Calculated properties

Q: What does r2SCAN meta-GGA give for an O atom (neighbours Ga at 1.85 Å (which has 4 O), Zn at 1.92 Å (4 O), In at 2.14 Å (5 O), Zn at 2.42 Å (3 O); 2.54 Å from the defect) at an O vacancy (charge 0; the missing O was bonded to 1 Ga and 2 Zn; nearest metals Zn at 1.7 Å, Ga at 1.9 Å, Zn at 2.5 Å, Zn at 3.3 Å and Ga at 3.8 Å) in reduced-density amorphous InGaZnO₄ (ρ = 5.53 g cm⁻³) (remark: such values missed their lab check; a learned potential made the glass; it may ionize in a larger cell)?
A: The electric quadrupole coupling constant C_Q of the O-17 nucleus is 3.79 MHz and the EFG asymmetry parameter η is 0.61.

Task: estimate the LAK on r2SCAN geometries result for an O atom (bonded to 1 In, 1 Ga and 2 Zn; 3.65 Å from the defect) at interstitial H (charge -1; as a hydroxyl; nearest metals Ga at 2.3 Å, In at 2.7 Å, In at 2.7 Å, Zn at 3.1 Å and In at 3.2 Å) in amorphous In-Ga-Zn oxide (In:Ga:Zn = 3:1:2) (remark: such values missed their lab check; a learned potential made the glass; metals trap two of the electrons, and in HSE06 such forms are almost never as stable as charge +1; includes a lasting rearrangement of the glass).
Answer: electric quadrupole coupling constant C_Q of the O-17 nucleus 2.36 MHz

Q: What does r2SCAN meta-GGA give for an O atom (bonded to 2 In and 1 Ga at 1.90 to 2.32 Å) in amorphous multicomponent oxide with In, Ga and Zn cations in a mole ratio of 3:1:1 (quenched sample no. 4, free of defects) (remark: such values missed their lab check; a learned potential made the glass)?
A: The electric quadrupole coupling constant C_Q of the O-17 nucleus is -3.67 MHz and the EFG asymmetry parameter η is 0.79.

Task: estimate the r2SCAN meta-GGA result for an O atom (bonded to 3 In; to 4 In without the defect; 2.74 Å from the defect) at an O vacancy holding two H (charge 0; as two H on metals; the missing O was bonded to 2 In and 2 Zn; nearest metals Zn at 1.9 Å, Zn at 2.3 Å, In at 2.4 Å, In at 2.6 Å and Zn at 2.7 Å) in amorphous In-Zn oxide (In:Zn = 1:3) (remark: such values missed their lab check; a learned potential made the glass; includes a lasting rearrangement of the glass).
Answer: electric quadrupole coupling constant C_Q of the O-17 nucleus -4.23 MHz and EFG asymmetry parameter η 0.69

Q: What does LAK on r2SCAN geometries give for an O atom (bonded to 1 In, 1 Ga and 1 Zn; 3.21 Å from the defect) at interstitial H (charge -1; as H on metal; nearest metals In at 1.8 Å, Zn at 2.2 Å, Zn at 2.9 Å, Zn at 2.9 Å and Ga at 3.1 Å) in amorphous In-Ga-Zn oxide (In:Ga:Zn = 1:3:2) (remark: such values missed their lab check; a learned potential made the glass; usually not the lowest form at this charge; includes a lasting rearrangement of the glass)?
A: The electric quadrupole coupling constant C_Q of the O-17 nucleus is 4.95 MHz.

Task: estimate the HSE06 on r2SCAN geometries result for an O atom (bonded to 3 Ga at 1.85 to 1.93 Å) in amorphous multicomponent oxide with In, Ga and Zn cations in a mole ratio of 1:4:1 (quenched sample no. 2, free of defects) (remark: such values missed their lab check; a learned potential made the glass).
Answer: electric quadrupole coupling constant C_Q of the O-17 nucleus 4.58 MHz

Task: estimate the LAK on r2SCAN geometries result for an O atom (bonded to 1 In, 2 Ga and 1 Zn; 3.23 Å from the defect) at interstitial H (charge +1; as a hydroxyl; nearest metals Ga at 2.6 Å, In at 2.6 Å, Ga at 2.7 Å, In at 2.8 Å and In at 3.0 Å) in amorphous multicomponent oxide with In, Ga and Zn cations in a mole ratio of 2:3:1 (remark: such values missed their lab check; a learned potential made the glass).
Answer: electric quadrupole coupling constant C_Q of the O-17 nucleus 3.89 MHz

Q: What does r2SCAN meta-GGA give for an O atom (bonded to 2 In, 1 Ga and 1 Zn at 1.88 to 2.31 Å) in amorphous multicomponent oxide with In, Ga and Zn cations in a mole ratio of 2:1:1 (quenched sample no. 6, free of defects) (remark: such values missed their lab check; a learned potential made the glass)?
A: The electric quadrupole coupling constant C_Q of the O-17 nucleus is 2.60 MHz and the EFG asymmetry parameter η is 0.83.

Task: estimate the r2SCAN meta-GGA result for an O atom (bonded to 2 Ga and 1 Zn; to 2 Ga and 2 Zn without the defect; 3.83 Å from the defect) at interstitial H (charge +1; as a hydroxyl; nearest metals Ga at 2.4 Å, Ga at 2.4 Å, Ga at 2.9 Å, Ga at 3.1 Å and Ga at 3.7 Å) in gallium zinc oxide (amorphous, 1 Ga per 1 Zn) (remark: such values missed their lab check; a learned potential made the glass).
Answer: electric quadrupole coupling constant C_Q of the O-17 nucleus 3.76 MHz and EFG asymmetry parameter η 0.78

Task: estimate the r2SCAN meta-GGA result for an O atom (bonded to 1 In, 1 Ga and 1 Zn; 2.75 Å from the defect) at interstitial H (charge -1; as H on metal; nearest metals Zn at 1.6 Å, Zn at 2.0 Å, Ga at 2.5 Å, In at 3.2 Å and In at 3.2 Å) in amorphous multicomponent oxide with In, Ga and Zn cations in a mole ratio of 4:2:3 (remark: such values missed their lab check; a learned potential made the glass; usually not the lowest form at this charge).
Answer: electric quadrupole coupling constant C_Q of the O-17 nucleus -2.75 MHz and EFG asymmetry parameter η 0.75

Q: What does r2SCAN with semicore states give for an O atom (bonded to 1 In and 2 Ga at 1.83 to 2.32 Å) in amorphous multicomponent oxide with In, Ga and Zn cations in a mole ratio of 1:2:1 (quenched sample no. 4, free of defects) (remark: such values missed their lab check; a learned potential made the glass)?
A: The electric quadrupole coupling constant C_Q of the O-17 nucleus is 6.39 MHz.

Task: estimate the LAK on r2SCAN geometries result for an O atom (bonded to 2 Ga; to 3 Ga without the defect; 3.13 Å from the defect) at an O vacancy (charge 0; the missing O was bonded to 3 Ga; nearest metals Ga at 1.6 Å, Ga at 1.6 Å, Ga at 1.9 Å, Ga at 3.4 Å and Ga at 3.5 Å) in amorphous Ga2O3 (remark: such values missed their lab check; a learned potential made the glass).
Answer: electric quadrupole coupling constant C_Q of the O-17 nucleus -5.21 MHz

Task: estimate the LAK on r2SCAN geometries result for an O atom (bonded to 3 In at 2.05 to 2.15 Å) in amorphous In-Ga oxide (In:Ga = 2:1) (defect-free, quenched sample 2) (remark: such values missed their lab check; a learned potential made the glass).
Answer: electric quadrupole coupling constant C_Q of the O-17 nucleus 4.23 MHz

Task: estimate the HSE06 on r2SCAN geometries result for an O atom (bonded to 1 Ga and 3 Zn at 1.92 to 2.08 Å) in gallium zinc oxide (amorphous, 1 Ga per 2 Zn) (quenched sample no. 1, free of defects) (remark: such values missed their lab check; a learned potential made the glass).
Answer: electric quadrupole coupling constant C_Q of the O-17 nucleus -2.24 MHz